DFT results

GGA-PBE run on Pb2SeTe (C2/m), R-3m-ordered (remark: doubtful: it includes the strain energy of another functional's geometry) finished: total energy with respect to the C2/m-ordered phase = -10.51 meV per atom